Task: estimate the PBEsol result for a N-on-C substitution (N_C) (site 2 of 4) in Hf₅Ti₂C₇ [C2/m] (1 in 21).
Answer: density of states within about 0.4 eV of the Fermi level 0.148 states/eV per atom

Q: What does r²SCAN+SOC give for a neutral U-on-Sb antisite (U_Sb) in rock-salt uranium antimonide (32-atom cell) (remark: doubtful)?
A: The density of states within about 0.4 eV of the Fermi level is 1.308 states/eV per atom, the net spin moment of the cell is 33.72 μB, the largest spin moment on one atom is 2.421 μB and the largest orbital moment on one atom, in size is 1.594 μB.

Q: What does PBEsol give for Ge₂Si₅C [P3m1]?
A: The density of states within about 0.4 eV of the Fermi level is 0.101 states/eV per atom.

Task: estimate the r²SCAN result for a neutral missing B atom (v_B) in LaCoBC [P4/nmm] (32-atom cell).
Answer: density of states within about 0.4 eV of the Fermi level 0.677 states/eV per atom, net spin moment of the cell 0.000 μB and largest spin moment on one atom 0.000 μB

Q: What does r²SCAN+SOC give for Nb substituting for W in V3W [P4/mmm] (1 in 8)?
A: The density of states within about 0.4 eV of the Fermi level is 1.334 states/eV per atom.

Task: estimate the vdW-DF3-opt2 result for neutral B at an interstitial site (Bᵢ) in MgPt₅Ag₂ [C2/m] (32-atom cell).
Answer: density of states within about 0.4 eV of the Fermi level 0.623 states/eV per atom

Q: What does HISS give for a Nb-on-Ti substitution (Nb_Ti) in TiV₂Sn [P4₂/mmc] (12.5% Nb) (remark: doubtful: the cells may differ in a second way, such as a distortion that only some of them made, so their differences needn't come from the stated change)?
A: The density of states within about 0.4 eV of the Fermi level is 0.633 states/eV per atom.

Q: What does HSE06 give for a neutral missing O atom (Va_O) (site 2 of 4) in W₂TiVO₈ [Imm2] (36-atom cell)?
A: The density of states within about 0.4 eV of the Fermi level is 0.097 states/eV per atom, the spin polarisation near the Fermi level is -14.50 %, the net spin moment of the cell is 3 μB and the largest spin moment on one atom is 1.547 μB.

Q: What does r²SCAN give for a neutral missing O atom (v_O) (site 1 of 3) in SrIrZnO₅ [C2/c] (32-atom cell) (remark: doubtful)?
A: The density of states within about 0.4 eV of the Fermi level is 0.312 states/eV per atom, the spin polarisation near the Fermi level is -17.71 %, the net spin moment of the cell is 5.995 μB and the largest spin moment on one atom is 0.867 μB.

Q: What does PBEsol give for a neutral Ta-on-V antisite (site 3 of 3) in VTaC2 [P4mm] (48-atom cell)?
A: The density of states within about 0.4 eV of the Fermi level is 0.447 states/eV per atom.

Q: What does PBEsol give for a neutral missing Ga atom (v_Ga) (5-fold site) in Ca₂Ir₄Ga₃Sn [P-4m2] (30-atom cell)?
A: The density of states within about 0.4 eV of the Fermi level is 0.521 states/eV per atom.

Q: What does OFR2 give for Sc substituting for Nb in WC-type NbN [P-6m2] (1 in 18)?
A: The density of states within about 0.4 eV of the Fermi level is 0.286 states/eV per atom.

Q: What does BEEF-vdW give for a neutral Ge-on-Sn antisite in Sr2SnGe2 [P4/mbm] (30-atom cell) (remark: doubtful: the cell's symmetry or starting geometry may have kept it from a lower structure)?
A: The density of states within about 0.4 eV of the Fermi level is 0.479 states/eV per atom.

Task: estimate the r²SCAN result for an Al-on-Fe substitution (Al_Fe) in FeIr₃ [Pm-3m] (1 in 8).
Answer: density of states within about 0.4 eV of the Fermi level 0.875 states/eV per atom, spin polarisation near the Fermi level 20.92 %, net spin moment of the cell 25.48 μB and largest spin moment on one atom 3.245 μB

Q: What does PBEsol give for a Mn-on-Co substitution (Mn_Co) (next to 8 Co and 4 Cu) in Co₅NiCu₂ [Pmm2] (1 in 20)?
A: The density of states within about 0.4 eV of the Fermi level is 1.116 states/eV per atom, the spin polarisation near the Fermi level is -58.10 %, the net spin moment of the cell is 35.44 μB and the largest spin moment on one atom is 2.760 μB.

Task: estimate the r²SCAN result for neutral N at an interstitial site (Nᵢ) in Ba₃ScHf₂O₉ [P-3m1] (30-atom cell) (remark: doubtful: the average over energy may be far from the value at the Fermi level itself, and can even change the other way).
Answer: density of states within about 0.4 eV of the Fermi level 0.091 states/eV per atom